Calculated properties

We ran MACE-MPA-0 (machine-learned potential) on Ba2ZrPbO6 [P4/mmm] (remark: without LO-TO splitting) and found that its highest optical phonon frequency at Γ is 634 cm-1. We ran PET-OMat-S (machine-learned potential) on Pb2SnS2Te [No. 71] (remark: without LO-TO splitting) and found that its highest optical phonon frequency at Γ is 177 cm-1.